DFT results

r2SCAN run on Nb3PdPt6Au2 (Cm) finished: formation energy = -0.56 eV per atom
r2SCAN run on Cu₃AlTe₃(2 1 0) (Pnma, orthorhombic) finished: surface energy = 0.30 J/m²
r2SCAN run on MgZr₁₆HgC₈Te₆ (P6̄, hexagonal) finished: volume = 18.3 Å³ per atom
r2SCAN run on Ni₅AlSi(1 0 0) (P4/mmm, tetragonal) finished: surface energy = 2.30 J/m²
r2SCAN run on Ac₂MgTiO₆ (R3̄, rhombohedral) finished: formation energy = -3.57 eV per atom
PBEsol run on La₃Mg₃Ni₂Ga(112̄0) (P6̄2m, hexagonal), no spin finished: surface energy = 1.01 J/m²
r2SCAN run on Dy6Ni16Si7 (Fm-3m), interstitial H (remark: 4f moments left out) finished: binding energy of one added H atom = 1.38 eV, volume that one added H atom takes up = -0.9 Å³, change of the cell's net moment with one H atom added = 0.00 μB
r2SCAN run on Pd₄AuIn (C2/m, monoclinic) finished: bulk modulus = 164 GPa
r2SCAN run on TaVO₃(011̄8) (R3c, rhombohedral) finished: surface energy = 1.46 J/m²
r2SCAN+rVV10 run on KBaMgMn2As3 (P4/nmm) finished: bulk modulus = 41 GPa
HSE06 run on α-B (R-3m) finished: calculated band gap = 2.10 eV; vs measured: B (β, R-3m): band gap = 1.5 eV (300 K)
r2SCAN+rVV10 run on CsBaSb (Pnma, orthorhombic) finished: density = 4.59 g/cm³, energy above competing phases = -42 meV/atom, cohesive energy = 2.95 eV/atom
r2SCAN run on LiHf₂N₃ (P3̄m1, trigonal), neutral N monovacancy (VN) finished: change of the net moment by a vacancy = 0.00 μB
r2SCAN run on ScTaN (P4/nmm, tetragonal) finished: shear modulus = 97 GPa, Young's modulus = 248 GPa
HSE06 run on PtSbP (P2₁3, cubic) finished: volume = 18.8 Å³ per atom
r2SCAN run on CoPt3As8 (R-3), interstitial H (remark: in a cell of 12 atoms) finished: binding energy of one added H atom = -0.27 eV, volume that one added H atom takes up = 2.7 Å³